DFT results

Sn3Ge3N8 in R-3m, neutral N interstitial, 28-atom cell by GGA-PBEsol (remark: doubtful) => net spin moment of the cell 0.154 μB, largest spin moment on one atom 0.050 μB
N2TaW in P3m1, (11-20)-oriented surface, 4.5 Å thick by LDA => work function 3.8 eV
ordered Sc0.5In0.5N in R-3m by GGA-PBE (remark: without LO-TO splitting) => highest zone-center phonon frequency 564 cm-1
ordered In0.25Ga0.75Se in P3m1, Fe-for-Ga substitution (site 2 of 3), site fraction 1/12 by PBE+D3(BJ) => lattice constant a 3.851 Å, lattice constant c 15.81 Å, mean distance from the doped site to its 4 nearest neighbours 2.391 Å, change in volume per atom -0.870 %
BN2Sb in R3m, (11-20)-oriented surface, 7.2 Å thick by GGA-PBEsol (remark: doubtful: the cells may differ in a second way, such as a distortion that only some of them made, so their differences needn't come from the stated change) => electron affinity 3.7 eV
NbO4Ti in Imm2 by revTPSS (remark: doubtful: it includes the strain energy of another functional's geometry) => formation energy -2.7 eV/atom
1T-SSeSn, sheet, thickness of 5 layers by rev-vdW-DF2 (remark: doubtful: the gap is so narrow that the bands may be inverted) => hole mass (harmonic mean over directions) 0.430 m_e
Mn4Cu in R-3m, (10-11) surface, 6.4 Å film by GGA-PBEsol (remark: doubtful) => mean distance to the nearest neighbour 2.206 Å, distance between the film's outermost nuclei 5.298 Å, shortest distance between two atoms 2.080 Å
O2V(R), (001)-oriented surface, 5.6 Å thick by GGA-PBEsol => density of states within about 0.2 eV of the Fermi level 0.489 states/eV per atom, spin polarisation near the Fermi level 92.97 %, largest spin moment on one atom 1.096 μB
Br3CdCs in P63/mmc, (10-10)-oriented surface, 19.8 Å thick by GGA-PBEsol => electron affinity 2.8 eV
Ti2GeSi3 in C2221, As substituting for Ge, 1 in 4 by GGA-PBEsol => lattice constant a 8.267 Å, lattice constant b 8.562 Å, lattice constant c 4.810 Å, mean distance from the doped site to its 14 nearest neighbours 2.851 Å, change in volume per atom -0.119 %
SiGe in I-4m2, neutral Ge vacancy (next to 2 Ge and 2 Si), 30-atom cell, Si-rich by SCAN (remark: doubtful: it includes the strain energy of another functional's geometry) => formation energy 3.6 eV
O3W in Pm-3m, neutral W vacancy, W-rich case, periodic cell with 32 atoms by LDA => formation energy 19.6 eV
delafossite CuInO2 in R-3m, (10-10) surface, 5.8 Å film by GGA-PBE => work function 5.6 eV
CoPd in Pmmm, (110) surface, 4.2 Å film by optB88-vdW (remark: doubtful: it includes the strain energy of another functional's geometry) => surface energy 1.8 J/m2
BaHf2O6Pb in P4/mmm by r²SCAN => mean electron effective mass 0.68 m_e